With harmonic transition-state theory on optB88-vdW//rev-vdW-DF2, we obtain for the splitting of surface-bound CH₂CHCH into surface-bound CH₂CCH and H on the Al/Rh-terminated (110) face of RhAl already carrying 5.9 Al(CH₃) adsorbates per square nanometer (surface cell area 1.01 nm²) (remark: the same calculation in rev-vdW-DF2 missed its lab check on clean surfaces' barriers; the layer rearranges into a higher form than its reference, and a lower one may exist; an adsorbed state may be short-lived; the barrier may be far too high, as the path may not begin at the reactant's lowest pose; only an estimate, as no saddle converged) a log10 of the forward rate constant in s⁻¹ (200 °C) of 1.3, a log10 of the forward rate constant in s⁻¹ (300 °C) of 3.3 and a log10 of the forward rate constant in s⁻¹ (400 °C) of 4.8.

Calculations on substitutional strontium on the gallium site (SrGa) in monoclinic Ga₂O₃ (charge 0, spin 1/2, on the Ga site with 6 O at a mean 2.00 Å, about C1 symmetry, nucleus: O with 3 Ga at 1.86 to 2.05 Å, 2.38 Å from the atom with the most spin) with HSE06 (remark: a lower, rearranged state exists) yield a net p spin on the atom (in its PAW sphere) of 0.260 electrons.

Calculations on a C atom (in a molecule with no bond to the surface; bonded to 2 H, C and P) of intact adsorbed BuPO3H2 on α-cristobalite SiO2(101) with 2.4 OSiMe3 and 2.4 OH per nm² (coverage 0.61 per nm²) with PBEsol ΔSCF on r2SCAN+rVV10 geometries (remark: its lab check passed, but had no case like this; one of several forms of this termination) yield a core-level C 1s binding energy (from the vacuum level of the adsorbate-free surface, calibrated to one measured line) of 289.98 eV.

With rev-vdW-DF2//r2SCAN+rVV10, we obtain for the removal of one surface atom as VCl4(g) on initially bare VN(100), after replacing 6.0 N per nm² by 3 Cl each (0.67 nm² cell) (remark: not checked against measurements; a rebuilt layer, which a real surface needn't reach; an upper bound; its electronic state is in doubt) a removal energy (at the easiest site found, with any ligands taken from the surface) of 2.12 eV.

Calculations on the cleavage of the Si–N bond of the silicon nitride cluster model SiF₃-NHSiF₃ by H₃PO₄ in aqueous solution (plus 3 explicit H2O, etchant conc. 1 M, proceeding associatively on a path other than the lowest found) with PBE0-D3(BJ)/SMD//B3LYP-D4 (remark: this method missed its lab check; ωB97M-V's Si-N barriers are far below those from measured etch rates) yield a Gibbs energy barrier at 25 °C (largest rise from the reactants or any minimum reached first) of 42.2 kJ/mol.

Calculations on the gas-phase dissociative ionization e⁻ + BMe2(NC4H8) → BMe2 + NC4H8⁺ (rearranged) + 2 e⁻ (ligand: pyrrolidino) with ωB97M-V//ωB97X-D3(BJ) (remark: not checked against measurements) yield a thermochemical threshold energy at 0 K of 10.55 eV.

Calculations on the nitrogen-chlorine pair (NC–ClC) in 4H-SiC (P6₃mc, hexagonal) (4H polytype, charge -1, spin 1/2, on the hexagonal site of C and the hexagonal site of C, about C1 symmetry, nucleus: Si with 3 C at 1.83 to 1.84 Å and 1 Cl at 2.43 Å, with the most spin) with DD-PBE0 on HSE06 geometries (remark: the isotropic part lacks core polarization) yield an isotropic ²⁹Si hyperfine coupling a of -91.5 MHz and an axial ²⁹Si hyperfine coupling b (A∥ = a + 2b) of -39.1 MHz.

Calculations on interstitial Fe in wurtzite GaN (P63mc) (charge +3, 5 unpaired electrons, no free-carrier scattering, 1e20 defects/cm³, averaged over directions) with r2SCAN + T-matrix and Boltzmann transport (remark: this method missed its lab check on dopants that give free carriers; the defect's scattering is probably a little low; leaves out scattering by the defect's spin or reorientation) yield a lattice thermal conductivity at 300 K (with only the defect's force-constant change, as if it had no mass) of 103 W/(m K).

Calculations on SnCl₂ + SiHCl → Sn(SiHCl₂)Cl (insertion, gas phase) with ωB97M-V//ωB97X-D3(BJ) yield a reaction enthalpy at 298 K of -145.3 kJ/mol, a Gibbs energy of reaction at 100 °C and 1 bar of -84.8 kJ/mol, a Gibbs energy of reaction at 200 °C and 1 bar of -67.6 kJ/mol, a Gibbs energy of reaction at 300 °C and 1 bar of -50.4 kJ/mol and a Gibbs energy of reaction at 400 °C and 1 bar of -33.2 kJ/mol.

Calculations on the reaction HCOOH* → CHOH* + O* on Ir(111) precovered with 2.9 CH2CHCH2 per nm² (1.03 nm² cell) with harmonic transition-state theory on RPBE//rev-vdW-DF2 (remark: any barrier to entering the layer is left out) yield a log10 of the reaction probability per collision from the gas (300 °C, if the layer doesn't block it) of -19.3.

Calculations on the etch step ClF(g) → Cl (on the site's own Si) + F (on the site's own Si), with the surface's Si-Si (the named bond) and Si-F parted, and Si-F formed (the first reaction of ClF near the Si-Si back bond of (*Si)3SiF) on Si(111), with one F on each top Si atom (1.15 nm² cell) with r2SCAN+rVV10 (remark: this method missed its lab check on barriers; another bond may react more easily) yield an activation barrier (from the adsorbed state) of 0.47 eV, a transition-state energy (relative to the separated reactants) of 0.29 eV, a reverse barrier of 4.30 eV and an overall barrier (largest rise from any state to a later one) of 0.47 eV.

With PBEsol ΔSCF on r2SCAN+rVV10 geometries, we obtain for a C atom (in C2F3O2; bonded to 3 F and C) of reacted CF3COOH (split into C2F3O2 (on Cu) and H (on O)) on clean (111) surface of Cu₂O (surface coverage 0.81 nm⁻²) (remark: its lab check passed, but had no case like this; another termination may be more stable; the surface is metastable, as it has a lower form; includes a rearrangement of the slab; other products may be lower; less sure, as electrons probably drifted into a level that the hole pulls down) a core-level C 1s binding energy (from the vacuum level of the adsorbate-free surface, calibrated to one measured line) of 296.84 eV.